Computed values

crystal & symmetry & system & functional & result \\
\hline
Ta4NbW & Amm2, orthorhombic & - & PET-OMAD-S (machine-learned potential) & volume 17.3 Å³/atom \\
KN3 (potassium azide) & R-3m, rhombohedral & +6.75% shear strain between [1-100] and [11-20] & r²SCAN+D3(BJ)-ATM & energy relative to the unstrained cell 1.317 meV/atom; shear stress 0.314 GPa \\
CaLa2TiO6 & R3, rhombohedral & on the lattice of CaLa2HfO6 & PBEsol+U & calculated smallest direct gap 3.744 eV \\
BaCdIn3 & I-4m2, tetragonal & +1% uniaxial strain along [100] & PBEsol & lowest optical phonon at the zone centre (negative if imaginary) 28.27 cm⁻¹ \\